r²SCAN predicts that an O atom (bonded to 1 Ga and 2 Zn; 4.00 Å from the defect) at interstitial H (charge -1; as H on metal; nearest metals Zn at 1.6 Å, Zn at 1.7 Å, Zn at 2.0 Å, Zn at 2.7 Å and Zn at 3.4 Å) in gallium zinc oxide (amorphous, 1 Ga per 2 Zn) (remark: such values missed their lab check; a learned potential made the glass; usually not the lowest form at this charge) has a quadrupole coupling C_Q of ¹⁷O of 4.51 MHz and a field-gradient asymmetry η of 0.77. r2SCAN+rVV10 gives the reaction O-H* + Cu(hfac)(vtms) → O-Cu(vtms)* + Hhfac (first ligand exchange; vtms = vinyltrimethylsilane) on hydroxylated ($\bar{1}$11) surface of monoclinic HfO$_{2}$, bearing 2.3 terminal and 2.3 bridging OH groups per square nanometre (1.31 nm² surface cell) a Bader charge of the reacting H atom at the transition state of 0.64 e and a Bader charge of the reacting Cu atom at the transition state of 0.82 e. LAK with a full core hole on r2SCAN geometries predicts that an O atom (of a hydroxyl; neighbours Zn at 2.05 Å (which has 4 O), In at 2.22 Å (5 O), In at 2.25 Å (6 O); H at 0.966 Å; 0.97 Å from the defect) at interstitial H (charge +1; as a hydroxyl; nearest metals Zn at 2.5 Å, In at 2.8 Å, In at 2.8 Å, Ga at 3.0 Å and In at 3.1 Å) in a-InGaZnO$_{4}$ (cooling rate 270 K/ps) (broadened by 1 eV, energy scale aligned to the experimental peak of ZnO) (remark: such values missed their lab check; a learned potential made the glass) has an onset of the O K-edge absorption (where the cross-section reaches 0.25 Mb) of 533.55 eV, a centroid of the O K-edge absorption (over 528 to 548 eV) of 539.36 eV, a peak energy of the O K-edge absorption (1st of 4 peaks) of 534.9 eV, a peak energy of the O K-edge absorption (2nd of 4 peaks) of 536.5 eV, a peak energy of the O K-edge absorption (3rd of 4 peaks) of 540.7 eV and a peak energy of the O K-edge absorption (4th of 4 peaks) of 543.5 eV. HSE predicts that a defect pair of Be at the Ga position and an interstitial H atom (Be$_{\mathrm{Ga}}$–H$_{\mathrm{i}}$) in monoclinic gallium sesquioxide (charge +1, spin 1/2, on the Ga site with 4 O at a mean 1.84 Å, about C1 symmetry, nucleus: Ga with 4 O at 1.81 to 1.93 Å, 1.93 Å from the atom with the most spin) (remark: the isotropic part lacks core polarization) has an isotropic ⁶⁹Ga hyperfine coupling a of -66.4 MHz and an axial ⁶⁹Ga hyperfine coupling b (A∥ = a + 2b) of -1.17 MHz. r²SCAN gives an unsupported (101) film with a thickness of 0.36 nm, made of Os$_{2}$Al$_{3}$ in I4/mmm, tetragonal (6 atomic planes, both surfaces truncated at the Al plane 0.59 Å above the next Al plane) a relaxed interlayer spacing (layers 1 and 2 from the top) of 0.282 Å, a relaxed interlayer spacing (layers 2 and 3 from the top) of 1.184 Å and a relaxed interlayer spacing (layers 3 and 4 from the top, negative as they have swapped) of -0.422 Å. HSE gives a Ge dangling bond (backed by two Si and one Ge) with added OH near the interface of SiO2 on relaxed Si0.5Ge0.5(001) (0.5 Å deep in Si$_{0.5}$Ge$_{0.5}$, measured from interface 2) (remark: one site in one model; the site was built around H, so may be tight; a lower structure may be missing; not checked against measurements) a binding energy (positive if bound) relative to a free OH radical (charge 0 before and after) of 3.72 eV, a binding energy (positive if bound) relative to a free OH radical (Fermi level at the VBM of Si0.5Ge0.5) of 3.72 eV, a binding energy (positive if bound) relative to a free OH radical (Fermi level at mid-gap of Si0.5Ge0.5) of 3.40 eV and a binding energy (positive if bound) relative to a free OH radical (Fermi level at the CBM of Si0.5Ge0.5) of 2.93 eV. r2SCAN+rVV10 on rescaled rev-vdW-DF2 geometries predicts that N in-diffusion at Rh(211) (stepped surface) (initial state: most stable subsurface site down to 2.15 Å, final state: most stable site 2.15–4.3 Å deep, moving atom: the most weakly adsorbed of 4 N per cell (5.6 nm⁻²), others remain adsorbed) (remark: not checked against measurements; the slab may have a lower magnetic state; not the effective barrier, as the route passes a lower minimum that would trap the atom) has an energy of the saddle point relative to the starting site (without zero-point energy) of 2.06 eV. binary-encounter-Bethe (BEB) theory on G0W0 levels//ωB97X-D3(BJ) gives gaseous IrOI2 (name: diiodooxoiridium) (remark: not checked against measurements) a total electron-impact ionization cross section at 70 eV of 17.8 Å², a total electron-impact ionization cross section at 100 eV of 16.9 Å², a total electron-impact ionization cross section at 200 eV of 13.0 Å², a total electron-impact ionization cross section at 500 eV of 7.48 Å² and a total electron-impact ionization cross section at 1000 eV of 4.50 Å². HSE predicts that O on N's site next to S on N's site in wurtzite AlN in P63mc (charge +1, spin 1/2, about C1 symmetry, nucleus: Al with 4 N at 1.88 to 1.91 Å, 3.25 Å from the atom with the most spin) (remark: this charge is never the stable one; the isotropic part lacks core polarization) has a principal ²⁷Al hyperfine value (smallest in size) of 27.3 MHz, a principal ²⁷Al hyperfine value (middle in size) of 27.4 MHz and a principal ²⁷Al hyperfine value (largest in size) of 31.8 MHz. LAK on r2SCAN geometries predicts that a Ga atom (bonded to 4 O; 2.82 Å from the defect) at an O vacancy with one H 2.9 Å away (charge -1; as H on metal; the missing O was bonded to 3 Ga; the metals nearest to the vacant site are Ga at 1.5 Å, Ga at 1.6 Å, Ga at 2.1 Å, Ga at 3.1 Å and Ga at 3.5 Å) in gallium zinc oxide (amorphous, 5 Ga per 1 Zn) (remark: such values missed their lab check; a learned potential made the glass; metals trap two of the electrons) has a quadrupole coupling C_Q of ⁷¹Ga of 25.0 MHz. ωB97M-V/SMD//B3LYP-D4 predicts that the second transition state in the aqueous cleavage of the Si-O bond of SiH3-OH by water (3 further explicit waters, in pure water, associative path; at this point: Si-O breaks and 2 H transfers) has a Si-O Wiberg bond order (bond to the leaving group) of 0.47, an intrinsic atomic orbital charge on the central Si of 1.02 e and an intrinsic atomic orbital charge on the leaving O of -0.91 e. GGA-PBEsol predicts that the band of the umbrella of CH3 bonded to Si (one mode per cell) at the reacting site after the step SiH3CH3(g) → SiH2CH3* + H* (at the two atoms of one dimer (bare Si and bare Si)) on clean Si$_{0.25}$Ge$_{0.75}$(001) with the 2×1 reconstruction (cell area 2.5 nm²) (remark: not checked against measurements; the product may have lower forms; rough, from few k-points) has an infrared intensity (per cell, summed over both in-plane directions) of 1.7 km/mol. RPBE predicts that CO* on clean W$_{2}$N(001) (tetragonal, β-Mo$_{2}$N prototype) (associative (non-dissociative) adsorption at 0.68 nm⁻²) (remark: the surface is metastable, as it has a lower form) has a shortest bond from adsorbate C to surface W of 2.03 Å. PBEsol on HSE06 geometries predicts that Ag on C's site in C in Fd-3m (charge +1, spin 1, about C3v symmetry, nucleus: C with 3 C at 1.50 Å and 1 Ag at 1.90 Å, 3.03 Å from the atom with the most spin) has an isotropic ¹³C hyperfine coupling a of -1.87 MHz, an axial ¹³C hyperfine coupling b (A∥ = a + 2b) of -1.17 MHz and a net spin on the atom (in its Voronoi cell) of -0.006 electrons. HSE06 ΔSCF on r2SCAN+rVV10 geometries predicts that an O atom (in OH; bonded to H, and to Ge of the surface) of the adsorbed product of the step H2O → OH* + H* (H2O dissociates at a bond to H) on bare Ge(100) in the p(2×2) buckled-dimer reconstruction (adsorbed at a surface density of 0.78 × 10¹⁴ per cm²) (remark: the product may have lower forms) has a core-level O 1s binding energy (from the vacuum level of the adsorbate-free surface, calibrated to one measured line) of 536.00 eV. RPBE on rescaled r2SCAN geometries gives the Ni_Cu + N_i defect complex in copper (Cu) in Fm$\bar{3}$m, cubic (supercell of 108 sites, pair distance 3.14 Å, 3 shared host neighbours, N with 6 neighbouring Cu) (remark: not checked against measurements) a binding energy (positive if they attract) of -0.059 eV.